Within r2SCAN+rVV10, tetragonal C1 O2 [P42/mnm] (started as P42/mnm) is found to have a ΔE relative to R-3c of -0.97 meV per atom.
KAgCl3 [C2/c] was studied in AM05 (remark: doubtful: it includes the strain energy of another functional's geometry), where its ΔE relative to R-3c equals 24.42 meV per atom.
orthorhombic La1 Ni1 O3 [Imma] was studied in LDA (remark: doubtful: it includes the strain energy of another functional's geometry), where its ΔE relative to R-3c equals 0.26 meV per atom.
Within HSE06, rhombohedral Ag2 F3 [R-3c] (started as R-3) (remark: doubtful: it includes the strain energy of another functional's geometry) is found to have a ΔE relative to R-3c of -0.020 meV per atom.
rhombohedral B1 Be2 F2 K1 O3 [R32] (started as C2) was studied in rSCAN (remark: doubtful: it includes the strain energy of another functional's geometry), where its ΔE relative to R-3c equals 0.010 meV per atom.
Within MACE-MPA-0 (machine-learned potential), CaIrO3-type Ga2O3 [Cmcm] is found to have a ΔE relative to R-3c of 238.0 meV per atom.
Within rev-vdW-DF2, alpha-N [Pa-3] (started as Pa-3) is found to have a ΔE relative to R-3c of -1.17 meV per atom.
A-type Sc2O3 was studied in LDA, where its ΔE relative to R-3c equals 62.66 meV per atom.
Ni3C [Pnma] was studied in SevenNet-l3i5 (machine-learned potential), where its ΔE relative to R-3c equals 42.15 meV per atom.